| Compound | System | Functional | Remark | Surface energy [J/m²] |
|---|---|---|---|---|
| (100) surface of β (C2/m) Ga2O3 | adsorbate-free, lowest-γ termination found | r²SCAN+rVV10 | not checked against measurements | 0.89 |
| (01-11) surface of hexagonal (P-3m1) La2O3 | adsorbate-free, lowest-γ termination found | r²SCAN+rVV10 | not checked against measurements | 0.93 |
| (10-10) surface of wurtzite (P63mc) GaN | Δμ_H2O = -1.0 eV relative to a free H2O molecule at 0 K, lowest-energy termination found | r²SCAN+rVV10 | this method missed its lab check | 0.54 |